According to GGA-PBEsol, Pd atom migration along the coincidence-matched Rh(111)/TiN(111) heterointerface with Ti-terminated TiN (surface cell ratio 16:13, misorientation 13.9°, ε1 = -0.4% and ε2 = -0.4% in TiN) (remark: the same calculation in r2SCAN missed its lab check; an idealized interface; metastable, as the host can rebuild around the defect) has an Em(Pd_Rh–V_Rh) along [-101] of 1.97 eV and an Em(Pd_Rh–V_Rh) along [1-21] of 1.97 eV.